Computed values

According to DFT (r2SCAN), SiO2 covered by Ta3Zr (remark: a learned potential made the glass; the effective work function missed its lab check) has an unrelaxed work of separation of 2.345 J m⁻².